Computed values

InGaZnO4 quenched into the amorphous state at 3 K ps⁻¹, Zn atom (bonded to 4 O; 3.82 Å from the defect) at interstitial H (charge -1; as H on metal; nearest metals In at 1.8 Å, Zn at 1.9 Å, Zn at 2.1 Å, Zn at 2.3 Å and In at 3.2 Å); LAK on r2SCAN geometries (remark: such values missed their lab check; a learned potential made the glass; usually not the lowest form at this charge; includes a lasting rearrangement of the glass); quadrupole coupling C_Q of ⁶⁷Zn -23.7 MHz